Calculated properties

At the DFT-HSE06 level, MoLuO$_{4}$Br (No. 2) (ε_[001] = -1.6%, uniaxial) shows a volume of 17.2 Å³ per atom.
At the DFT-PBEsol level, Bi$_{6}$Ga$_{5}$In (No. 156) shows a volume of 32.8 Å³ per atom.